Calculated properties

Calculations on Cl-passivated Si(111) (one Cl per top Si atom) in which 0.9 Cl/nm² have been swapped for F (1.15 nm^2 surface supercell) with r2SCAN+rVV10 yield a n$_{bb}$,broken per simulation cell of 0.0.

With r2SCAN+rVV10, we obtain for initially bare Cu(110), after adsorbing 1.4 I per nm² (0.72 nm² cell) a n$_{bb}$,broken per simulation cell of 0.0.

Calculations on a rearranged configuration of F-bearing a-Al$_2$O$_3$ after F-for-O substitution (3.6 O nm⁻², 2 F per O) (1.11 nm^2 surface supercell) with r2SCAN+rVV10 (remark: a rebuilt layer, which a real surface needn't reach; one patch of a glass that a learned potential made) yield a n$_{bb}$,broken per simulation cell of 1.

With r2SCAN+rVV10, we obtain for the pristine monoclinic HfO$_2$($\bar{1}$11) slab after adding 5.3 HBr per nm² as adsorbate (1.31 nm^2 surface supercell) (remark: a rebuilt layer, which a real surface needn't reach) a n$_{bb}$,broken per simulation cell of 2.

With r2SCAN+rVV10, we obtain for initially clean anatase TiO$_2$(101) after substitution of 0.9 O atoms per nm², each by 2 F (1.16 nm^2 surface supercell) a n$_{bb}$,broken per simulation cell of 0.0.

Calculations on the (10$\bar{1}$0) face of beta-Si$_3$N$_4$, initially pristine, after chlorine adsorption to a coverage of 6.0 atoms per nm² (1.32 nm^2 surface supercell) with r2SCAN+rVV10 (remark: a rebuilt layer, which a real surface needn't reach) yield a n$_{bb}$,broken per simulation cell of 3.

With r2SCAN+rVV10, we obtain for initially bare Al(111), after adsorbing 10.9 H per nm² (0.83 nm² cell) (remark: a rebuilt layer, which a real surface needn't reach) a n$_{bb}$,broken per simulation cell of 8.

With r2SCAN+rVV10, we obtain for initially bare ZrO$_2$($\bar{1}$11) (monoclinic phase), 6.8 O/nm² exchanged, 2 Cl in for every O out (1.33 nm^2 surface supercell) (remark: a rebuilt layer, which a real surface needn't reach) a n$_{bb}$,broken per simulation cell of 3.